Computed values

Compound	Space group	Case	Functional	Remark	Result
Zr9S	Fddd	-	r2SCAN meta-GGA	-	volume per atom 22.2 Å³ per atom
orthorhombic AlGe2Si2As	Pmn2_1	-	HSE06 hybrid DFT	-	computed minimum direct energy gap 1.18 eV
monoclinic Na2AgAuO4	P2/m	temperature: 300	Boltzmann equation in PET-MAD, on a structure that the potential relaxed and DFT didn't	-	off-diagonal share of the lattice thermal conductivity at room temperature in an MLIP-based BTE calculation 2.25 %; relative contribution of four-phonon processes to the scattering of heat-carrying modes at room temperature, from the Boltzmann transport equation with a machine-learned potential 10.4 %; thermal-conductivity-weighted median phonon mean free path at room temperature from the BTE with a machine-learning interatomic potential 29.8 nm; a-axis lattice thermal conductivity at room temperature (BTE, machine-learned potential) 2.85 W/m·K; lattice contribution to the thermal conductivity along b at room temperature (Boltzmann transport, ML interatomic potential) 32.56 W/m·K; lattice thermal conductivity κL in the c direction at room temperature from the phonon BTE with a machine learning interatomic potential 4.47 W/m·K
tetragonal Ti2NbWC4	I-4m2	-	r2SCAN meta-GGA	-	net magnetization 0.00 μB per atom
tetragonal Sr3TiGeO7	I4mm	-	r2SCAN meta-GGA	without LO-TO splitting	top zone-centre optical mode 698 cm^-1
tetragonal Mg6Au3Sn	P4/mmm	-	DFT (PBEsol)	-	volume per atom 19.3 Å³ per atom
cubic Cs4Pd	Im-3m	-	r2SCAN+rVV10	-	ρ 3.30 g cm⁻³; decomposition energy ΔEd (compound minus competing phases) 151 meV atom⁻¹; E_coh 1.36 eV per atom; Fermi-level density of states 0.38 per eV per atom
tetragonal VMn7Co4Zn2Ga2	P-42m	-	r2SCAN meta-GGA	-	computed Eg 0.00 eV